According to PBEsol, 4H-gold (under uniaxial strain of -0.75% in the [0001] direction) has a lattice constant a of 2.898 Å, a lattice constant c of 9.502 Å, a density of 18.93 g/cm³, a mean distance to the nearest neighbour of 2.898 Å, a shortest distance from Au to its first shell of neighbours of 2.898 Å and a longest distance from Au to its first shell of neighbours of 2.906 Å. Experiment gives unstrained Au (native gold, Fm-3m) a density of 19.3 g/cm³.
At the PBEsol level, monoclinic PtNi3Ge2Si2 [Pm, monoclinic] (under uniaxial strain of -0.5% in the [010] direction) shows a lattice constant a of 5.331 Å, a lattice constant b of 3.425 Å, a lattice constant c of 11.62 Å, a density of 8.967 g/cm³, a mean distance to the nearest neighbour of 2.329 Å and a shortest distance from Ge to its first shell of neighbours of 2.305 Å.